r2SCAN+U and HSE06 gives Ba2BiFeO6 (space group #225) a static dielectric constant κ of 27. r2SCAN+U and HSE06 gives VB2O4 (space group C2/c) a static dielectric constant κ of 7. r2SCAN and PBEsol+U predicts that Sr2FeCrAsO3 (space group P4/nmm) has a static dielectric constant κ of 21. r2SCAN gives RbAuO (space group #139) a static dielectric constant κ of 6. r2SCAN and r2SCAN+rVV10 gives K3GeSe3 (space group C2/m) a static dielectric constant κ of 8. r2SCAN and r2SCAN+rVV10 gives In2S3 (space group P61) a static dielectric constant κ of 10. Measurements on In2S3 (β, I41/amd) find a static permittivity of 13.5 (300 K, n-type). r2SCAN and HSE06 predicts that Ba2CaCu2HgO6 (space group P4/mmm) has a static dielectric constant κ of 11. r2SCAN predicts that Ca2GeO4 (space group #70) has a static dielectric constant κ of 9. r2SCAN and r2SCAN+rVV10 gives Pb2Fe(CN)6 (space group #147) a static dielectric constant κ of 11. r2SCAN and r2SCAN+rVV10 gives ZrSe2S (space group P21/m) a static dielectric constant κ of 13. r2SCAN and r2SCAN+rVV10 predicts that ScAlTe3 (space group #40) has a static dielectric constant κ of 12. r2SCAN and r2SCAN+rVV10 gives ordered CdTe0.75S0.25 (space group #31) a static dielectric constant κ of 10. r2SCAN and r2SCAN+rVV10 gives CsNdS2 (space group #194) a static dielectric constant κ of 12. r2SCAN and r2SCAN+rVV10 predicts that P2Te4O13 (space group #14) has a static dielectric constant κ of 17. r2SCAN and HSE06 predicts that NaLa2IrO6 (space group #14) has a static dielectric constant κ of 19. r2SCAN and r2SCAN+rVV10 gives BaBi2O4 (space group C2/m) a static dielectric constant κ of 20. r2SCAN predicts that RuSeS (space group #198) has a static dielectric constant κ of 19. r2SCAN and HSE06 predicts that KAgNpS3 (space group #63) has a static dielectric constant κ of 12. r2SCAN+U and HSE06 predicts that Co2V2O7 (space group #14) has a static dielectric constant κ of 9. r2SCAN predicts that Ca2Mg2CuP3 (space group #194) has a static dielectric constant κ of 15. r2SCAN+rVV10 and HSE06 gives CuZrF6·4H2O (space group #14) a static dielectric constant κ of 6. r2SCAN gives Li4OsH6 (space group #167) a static dielectric constant κ of 11. r2SCAN gives Ga2GeO4 (space group Ama2) a static dielectric constant κ of 9. r2SCAN and r2SCAN+rVV10 gives BiO(IO3) (space group #29) a static dielectric constant κ of 28.